| crystal | symmetry | system | theory | remark | result |
|---|---|---|---|---|---|
| InAl3P2As2 | P3m1 | neutral As vacancy (next to 3 Al and 1 In), 72-atom cell | PBEsol0 | doubtful | calculated widest band gap in the vicinity of the Fermi level 0.876 eV; calculated energy of the lowest unoccupied state relative to the highest occupied state 0.876 eV; net spin magnetisation per cell 1 Bohr magnetons |
| monoclinic VZrO₄ | No. 12 | neutral vacant Zr site, periodic cell with 36 atoms | HSE06 | - | calculated widest band gap in the vicinity of the Fermi level 2.280 eV; calculated energy of the lowest unoccupied state relative to the highest occupied state 2.280 eV; net spin magnetisation per cell 2 Bohr magnetons; maximum site-projected spin moment 0.783 Bohr magnetons |